DFT results

1. bare TiN(100), tricarbonyl(cycloheptatriene)molybdenum adsorbed on a full inhibitor layer of pyridine (bound by pyridine → C5H4N* + ½ H2; 4.5 per nm²), less one molecule per cell,, 1.78 nm² cell: optB88-vdW//r2SCAN+rVV10 (remark: not checked against measurements; its electronic state is in doubt) molecular adsorption energy (negative if bound) -0.75 eV
2. bare tungsten(110), isopropoxodimethylaluminium adsorbed on a full inhibitor layer of aniline (bound by aniline → C6H6N* + ½ H2; 2.7 per nm²), less one molecule per cell,, supercell area of 1.48 nm²: optB88-vdW//r2SCAN+rVV10 (remark: not checked against measurements) molecular adsorption energy (negative if bound) -1.87 eV
3. aminated monoclinic HfO<sub>2</sub>(001) with 3.8 × 10¹⁴ cm⁻² bridging NH<sub>2</sub> and 3.8 × 10¹⁴ cm⁻² bridging OH, HfCl4 adsorbed on a full inhibitor layer of butanethiol (bound by BuSH + NH2* → C4H9S* + NH3; 3.8 per nm²), supercell area of 1.06 nm²: rev-vdW-DF2//r2SCAN+rVV10 (remark: not checked against measurements; the slab has a lower form) molecular adsorption energy (negative if bound) -0.29 eV
4. bare Ru(0001), tetrakis(dimethylamido)hafnium adsorbed on a full inhibitor layer of CF3C2H4SH (bound by CF3C2H4SH → C3H4SF3* + ½ H2; 5.7 per nm²), less one molecule per cell,, 1.57 nm² cell: rev-vdW-DF2//r2SCAN+rVV10 (remark: not checked against measurements; the reference layer relaxed to a lower form) molecular adsorption energy (negative if bound) -0.43 eV
5. amorphous SiO<sub>2</sub> with 4.1 OH/nm², MoCl5 adsorbed on a full inhibitor layer of (dimethylamino)dimethyl(octyl)silane (bound by SiMe2(nOct)(NMe2) + H* → SiC10H23* + C2H7N; 2.8 per nm²), supercell area of 1.45 nm²: rev-vdW-DF2//r2SCAN+rVV10 (remark: not checked against measurements; one patch of a glass that a learned potential made; the slab has a lower form) molecular adsorption energy (negative if bound) -0.80 eV
6. bare copper(111), tris(tert-butoxy)(hydroxy)silane adsorbed on a full inhibitor layer of butanethiol (bound by BuSH → C4H9S* + ½ H2; 6.1 per nm²), less one molecule per cell,, supercell area of 1.48 nm²: r2SCAN+rVV10 (remark: not checked against measurements) molecular adsorption energy (negative if bound) -0.63 eV